Compound & Space group & Case & observed & Functional & Remark & Formation energy from the elements [eV per atom] \\
\hline
ordered GaAs0.8Sb0.2 & No. 119 & - & - & r2SCAN+D3(BJ) & doubtful: it includes the strain energy of another functional's geometry & -0.4 \\
VWGeSi3 & P4mm & - & - & r²SCAN & - & -0.2 \\
V4GaC3 & No. 194 & - & - & HSE & - & -0.7 \\
Ti3Si2 & No. 127 & - & - & SOGGA & - & -0.9 \\
In2V2O7 & No. 12 & - & - & vdW-DF-cx & doubtful: it includes the strain energy of another functional's geometry & -2.1 \\
La2PAs & P4/mmm & - & - & PET-OMat-S (machine-learned potential) & - & -1.6 \\
Ti8Si2C3N & No. 8 & - & - & PET-OMAD-S (machine-learned potential) & - & -1.0 \\
HfSHBr & No. 160 & freestanding sheet, 1 layer thick & - & r2SCAN+D3(BJ) & - & -1.4 \\
Rb2MoWCl12 & No. 166 & - & - & r²SCAN & - & -1.4 \\
Zr4Cu4Si3GeAs4 & No. 121 & - & - & HSE & doubtful: it includes the strain energy of another functional's geometry & -0.7 \\
Sc3As2Se & No. 15 & - & - & PET-OMat-S (machine-learned potential) & - & -1.5 \\
HfTiGe2O8 & No. 44 & - & - & r²SCAN & - & -2.7 \\
tetragonal scheelite BiVO4 & - & - & - & LDA & doubtful: it includes the strain energy of another functional's geometry & -2.3 \\
FeAl & No. 74 & - & FeAl (Pm-3m): formation enthalpy -51.1 kJ/mol, or -0.265 eV/atom (298 K) & rMS-RPBEl & doubtful: it includes the strain energy of another functional's geometry & -0.3 \\
Sr3Ta2O8 & No. 166 & - & - & HSE & - & -3.1 \\
W7Ag & No. 65 & - & - & r2SCAN+rVV10+SOC & doubtful: it includes the strain energy of another functional's geometry & 0.2 \\
Sn2PbMg2Se2Te3 & No. 71 & - & - & GGA-PBEsol & - & -0.6 \\
ordered Al0.875In0.125P & No. 164 & - & - & PET-OMat-S (machine-learned potential) & - & -0.3 \\
Y4PtCu3 & Pmm2 & - & - & vdW-DF2 & - & -0.7 \\
W3P2N & R32 & - & - & GGA-PBEsol & - & -0.2 \\
Ni2Se3 & R-3 & - & - & optB88-vdW & doubtful: it includes the strain energy of another functional's geometry & -0.3 \\
La3AgAu & Cmcm & - & - & BEEF-vdW & - & -0.4 \\
Ti2Te2P & No. 166 & - & - & PET-OMAD-S (machine-learned potential) & doubtful: it includes the strain energy of another functional's geometry & -1.0 \\
Ni4InSn6 & No. 121 & - & - & SCAN+rVV10 & doubtful: it includes the strain energy of another functional's geometry & -0.1 \\
InGa3P3As & No. 160 & - & - & r²SCAN & - & -0.4 \\
ordered Sr0.5Ca0.5O2 & No. 12 & - & - & SevenNet-0+D3(BJ) (machine-learned potential) & - & -2.0 \\
MgLa2Al & No. 123 & - & - & r²SCAN & - & -0.3 \\
CsVAsPS7 & No. 1 & - & - & HSE & - & -0.7 \\
Hf4NbMoC6 & No. 38 & - & - & PET-MAD-S 1.6 (machine-learned potential) & - & -0.7 \\
BaCa3Mg4Bi8 & I4mm & - & - & r²SCAN & - & -0.7 \\
CrPtNi3 & C2/m & - & - & MACE-MPA-0 (machine-learned potential) & - & -0.1 \\
Ba4Na4SeS3F4 & No. 107 & - & - & PET-MAD-S 1.6 (machine-learned potential) & - & -2.7 \\